Computed values

r2SCAN+U predicts that Mn4LaCa3O12 in No. 6 has a states at the Fermi level per eV per atom of its element (Ca 3d) of 0.005, a states at the Fermi level per eV per atom of its element (La 5d) of 0.006, a states at the Fermi level per eV per atom of its element (La 4f) of 0.002, a states at the Fermi level per eV per atom of its element (Mn 3d) of 0.31 and a states at the Fermi level per eV per atom of its element (O 2p) of 0.066.
r2SCAN+rVV10 gives CaZrSb2 in R3m a mean Bader basin volume (Ca) of 15.3 Å³, a mean Bader basin volume (Zr) of 16.3 Å³ and a mean Bader basin volume (Sb) of 40.9 Å³.